First-principles data

r2SCAN ΔSCF on HSE06 geometries run on nitrided SiO2 film on the polar 4H-SiC surfaces, Si atom (bonded to 4 O at 1.59 to 1.66 Å; 2.4 Å from the defect's centre; 3.1 Å into the amorphous SiO2 from the interface at the C face (000-1) of 4H-SiC) at an O vacancy (charge +1; spin moment 1 μB; 5.4 Å into the amorphous SiO2 from the interface at the C face (000-1) of 4H-SiC) in a stack (remark: atoms' shifts narrowly missed their lab check; one small model of the interface; the mean of any spin-split line; the carrier is trapped on other atoms nearby; the frozen core made Si's shifts 12% too large in test molecules) finished: defect-induced shift in the Si 2p binding energy of the same atom = 0.11 eV
r2SCAN ΔSCF run on 4H-SiC, defect pair of a substitutional Ga impurity at the Si site and a substitutional Cl impurity at the C site, 4H polytype, charge 0, on the Si site with 4 C at 1.89 to 1.90 Å and the C site with 4 Si at 1.88 to 1.90 Å, atom: Si with 3 C at 1.85 Å and 3 Si at 2.48 to 2.50 Å, 2.6 Å from the defect (remark: such values missed their lab check; the frozen core may make Si's shifts 10 to 20% too large) finished: Si 2p BE shift referenced to the same crystallographic site in the pristine host = -1.14 eV, Si 2p core-level shift with respect to the site-averaged pristine bulk value = -1.15 eV, initial-state component of the silicon 2p XPS chemical shift, referenced to the same crystallographic site in the defect-free host = -0.58 eV, final-state contribution to the Si 2p core-level shift relative to the same site in the perfect crystal = -0.56 eV
r2SCAN ΔSCF on HSE06 geometries run on SiO2 on Si(001), Si atom (bonded to 4 Si at 2.34 to 2.37 Å; 4.4 Å from the defect's centre; 2.4 Å into the Si from the interface) at P on Si's site with added H (charge 0; 3.2 Å into the Si from the interface) in a stack (remark: atoms' shifts narrowly missed their lab check; one small model of the interface; the frozen core made Si's shifts 12% too large in test molecules) finished: defect-induced shift in the Si 2p binding energy of the same atom = -0.02 eV
r2SCAN ΔSCF on HSE06 geometries run on SiO2/Si3N4, Si atom (bonded to 3 O at 1.65 to 1.67 Å and 1 Si at 2.38 Å; 1.4 Å from the defect's centre; 1.6 Å into the amorphous SiO2 from the interface) at an O vacancy (charge 0; 0.4 Å into the amorphous SiO2 from the interface) in a stack (remark: atoms' shifts narrowly missed their lab check; one small model of the interface; the frozen core made Si's shifts 12% too large in test molecules; includes this model's interface dipole) finished: Si 2p core-level shift with respect to the mean binding energy in the interior of a-Si3N4 without the defect = 1.08 eV
r2SCAN ΔSCF run on zinc-blende InP, defect pair of a vacant P site and a substitutional Si impurity at the In site, charge 0, atom: Si with 3 P at 2.34 to 2.35 Å, part of the defect (remark: such values missed their lab check; one k-point can split like atoms by about 0.3 eV; the frozen core may make Si's shifts 10 to 20% too large) finished: Si 2p core-level binding energy shift relative to substitutional Si on the In site in charge state +1 = -1.66 eV, initial-state Si 2p binding-energy shift with respect to the Si_In defect with charge +1 = -1.62 eV, core-hole screening contribution to the Si 2p binding-energy shift with respect to substitutional Si_In with charge +1 = -0.04 eV
r2SCAN ΔSCF on HSE06 geometries run on HfO2/SiO2 (IL)/Si(001), Si atom (bonded to 1 H at 1.49 Å, 2 O at 1.63 Å and 1 Si at 2.44 Å; bonded to the added H; 0.5 Å into the amorphous SiO2 from the Si/SiO2 interface at the channel's upper face) at interstitial H (charge 0; spin moment 1 μB; 1.4 Å into the amorphous SiO2 from the Si/SiO2 interface at the channel's upper face) in a stack (remark: atoms' shifts narrowly missed their lab check; one small model of the interface; the mean of any spin-split line; the frozen core made Si's shifts 12% too large in test molecules) finished: defect-induced shift in the Si 2p binding energy of the same atom = 0.15 eV
HSE06 ΔSCF run on SiO2 on Si0.75Ge0.25(001) strained to Si, Si atom (bonded to 4 Si at 2.37 to 2.61 Å; 2.1 Å from the defect's centre; 6.6 Å into the Si0.75Ge0.25 from the interface) at a Ge vacancy (charge -2; 7.7 Å into the Si0.75Ge0.25 from the interface) in a stack (remark: atoms' shifts narrowly missed their lab check; one small model of the interface; the alloy is an ordered stand-in; the frozen core made Si's shifts 12% too large in test molecules) finished: defect-induced shift in the Si 2p binding energy of the same atom = -0.92 eV
r2SCAN ΔSCF run on beta-Si3N4 in P63/m, Mg on Si's site next to Si on N's site, charge -1, on the N site with 3 Si at 1.73 Å, atom: Si with 2 N at 2.11 to 2.71 Å, 2 Si at 2.18 to 2.19 Å and 1 Mg at 2.50 Å, part of the defect (remark: such values missed their lab check; the frozen core may make Si's shifts 10 to 20% too large) finished: Si 2p core-electron binding energy shift (ΔCEBE) relative to the pristine lattice = -4.34 eV, initial-state contribution to the Si 2p core-level shift relative to the perfect crystal = -3.76 eV, final-state term of the Si 2p CLS (referenced to the defect-free bulk) = -0.58 eV